Hf2NbVGe2 (Immm) by r²SCAN → first-neighbor distance r(V–Ge) 2.66 Å, first-neighbor distance r(Nb–V) 2.67 Å, first-neighbor distance r(Hf–Ge) 2.75 Å
CeHICl (P-3m1) by r2SCAN+rVV10 → first-neighbor distance r(Ce–H) 2.35 Å, first-neighbor distance r(Ce–Cl) 2.90 Å, first-neighbor distance r(H–I) 3.19 Å
rubidium mercury hafnium iodide (Rb2HgHfI6) (R-3, no. 148) by r2SCAN+rVV10 → first-neighbor distance r(Hf–I) 2.85 Å, first-neighbor distance r(Hg–I) 3.56 Å, first-neighbor distance r(Rb–I) 3.79 Å
Y-Mg-Zn compound YMg7Zn5 (Imm2, no. 44) by r²SCAN → Zn–Zn nearest-neighbor distance 2.70 Å, first-neighbor distance r(Mg–Zn) 2.76 Å, first-neighbor distance r(Y–Mg) 3.27 Å
Y-Pd-Sn compound Y2Pd3Sn5 (Cmc2_1, no. 36) by r²SCAN → first-neighbor distance r(Pd–Sn) 2.65 Å, first-neighbor distance r(Y–Pd) 2.88 Å, first-neighbor distance r(Y–Sn) 3.17 Å
Ba-Pd-Cu-In compound BaPdCuIn (R3m, no. 160) by r²SCAN → first-neighbor distance r(Pd–In) 2.69 Å, first-neighbor distance r(Cu–In) 2.70 Å, first-neighbor distance r(Ba–Cu) 3.13 Å
copper silicide (Cu5Si) (Cm, no. 8) by r²SCAN → first-neighbor distance r(Cu–Si) 2.47 Å, Cu–Cu nearest-neighbor distance 2.51 Å
tau-boride Zr2Ni21B6 by r²SCAN → first-neighbor distance r(Ni–B) 2.06 Å, Ni–Ni nearest-neighbor distance 2.39 Å, first-neighbor distance r(Zr–Ni) 2.47 Å
lithium magnesium iridium hydride (LiMgIrH6) (P-43m, no. 215) by r²SCAN → first-neighbor distance r(Ir–H) 1.65 Å, first-neighbor distance r(Mg–H) 2.33 Å, first-neighbor distance r(Li–H) 2.34 Å
titanium cobalt germanide (TiCoGe) (P-62m, no. 189) by r²SCAN → first-neighbor distance r(Co–Ge) 2.42 Å, first-neighbor distance r(Ti–Co) 2.56 Å
Mg-Hf-Pt compound MgHf2Pt3 (Imma, no. 74) by r²SCAN → first-neighbor distance r(Hf–Pt) 2.75 Å, first-neighbor distance r(Mg–Pt) 2.96 Å
sodium neodymium yttrium selenide (Na2NdYSe4) (P2/m, no. 10) by r2SCAN+rVV10 → first-neighbor distance r(Y–Se) 2.88 Å, first-neighbor distance r(Nd–Se) 2.94 Å, first-neighbor distance r(Na–Se) 2.99 Å
Zr-Nb-Fe compound Zr3NbFe4 (P4/mmm, no. 123) by r²SCAN → first-neighbor distance r(Nb–Fe) 2.66 Å, first-neighbor distance r(Zr–Fe) 2.73 Å
C16H14BrCuN2O (P-1) by r2SCAN+rVV10 → first-neighbor distance r(H–C) 1.08 Å, first-neighbor distance r(C–O) 1.23 Å, first-neighbor distance r(N–C) 1.30 Å, C–C nearest-neighbor distance 1.38 Å, first-neighbor distance r(N–Cu) 1.92 Å, first-neighbor distance r(Cu–Br) 2.38 Å
rubidium lead scandium fluoride (RbPbScF6) (Imma, no. 74) by r²SCAN → first-neighbor distance r(Sc–F) 1.99 Å, first-neighbor distance r(Pb–F) 2.39 Å, first-neighbor distance r(Rb–F) 2.96 Å
Y-Ru-Rh compound YRuRh (Imma, no. 74) by r²SCAN → Ru–Ru nearest-neighbor distance 2.49 Å, first-neighbor distance r(Ru–Rh) 2.69 Å, first-neighbor distance r(Y–Rh) 2.99 Å